rev-vdW-DF2 gives substitutional defect W_Mo in an unsupported 2H-MoTe₂ sheet one monolayer thick a most stable charge with Fermi level in mid gap of 0.00 e. HSE06 gives Ru on Se's site in free-standing monolayer 2H-WSe2 a most stable charge with Fermi level in mid gap of 0.00 e, a highest stable charge of 1 e and a lowest stable charge of -1 e. HSE06 predicts that substitutional defect N_Se in an unsupported 1T-PtSe₂ sheet one monolayer thick has a most stable charge with Fermi level in mid gap of 0.00 e, a highest stable charge of 0.00 e and a lowest stable charge of -1 e. dielectric-dependent range-separated hybrid r2SCAN gives free-standing hexagonal BN monolayer with one N atom replaced by S a most stable charge with Fermi level in mid gap of 1 e, a highest stable charge of 1 e and a lowest stable charge of -1 e. r2SCAN+rVV10 predicts that Hf on Mo's site in free-standing monolayer 2H-MoSe2 has a most stable charge with Fermi level in mid gap of -1 e. dielectric-dependent range-separated hybrid r2SCAN gives Zr_Mo–V_S complex in free-standing monolayer 2H-MoS₂ a most stable charge with Fermi level in mid gap of -1 e, a highest stable charge of 1 e and a lowest stable charge of -2 e. r2SCAN+rVV10 predicts that free-standing 2H-WS₂ ML with Nb at one W site and an H atom adsorbed beside it has a most stable charge with Fermi level in mid gap of 0.00 e. HSE06 gives Mo replacing one S atom in an isolated Janus MoSSe monolayer of 2H type a most stable charge with Fermi level in mid gap of 0.00 e, a highest stable charge of 1 e and a lowest stable charge of -1 e. dielectric-dependent range-separated hybrid r2SCAN gives free-standing GaSe monolayer with Sb at the Ga site a most stable charge with Fermi level in mid gap of 0.00 e, a highest stable charge of 2 e and a lowest stable charge of -2 e. HSE06 predicts that neighbouring upper- and lower-sublayer Se vacancies in free-standing monolayer 1T-HfSe₂ (remark: a further charge may be stable) has a most stable charge with Fermi level in mid gap of 2 e, a highest stable charge of 2 e and a lowest stable charge of 0.00 e. r2SCAN+rVV10 predicts that substitutional defect Nb_W in an unsupported 2H-WTe₂ sheet one monolayer thick has a most stable charge with Fermi level in mid gap of -1 e. r2SCAN+rVV10 predicts that an adatom of S on free-standing puckered monolayer GeS has a most stable charge with Fermi level in mid gap of 0.00 e. HSE06 predicts that F replacing one Se atom in an isolated Janus WSSe monolayer of 2H type has a most stable charge with Fermi level in mid gap of 0.00 e, a highest stable charge of 1 e and a lowest stable charge of -1 e. HSE06 predicts that Re on Hf's site beside a vacancy of S in free-standing monolayer 1T-HfS2 (remark: a further charge may be stable) has a most stable charge with Fermi level in mid gap of 1 e, a highest stable charge of 2 e and a lowest stable charge of -1 e. dielectric-dependent range-separated hybrid r2SCAN predicts that free-standing InSe monolayer with Te at the Se site has a most stable charge with Fermi level in mid gap of 0.00 e and an only stable charge of 0.00 e.